Compound; Symmetry; Theory; Density [g/cc]; ΔE vs. competing phases [meV atom⁻¹]; E_coh per atom [eV atom⁻¹]
Be2GeON2; I-4m2, No. 119; r²SCAN; 4.42; 50; 5.44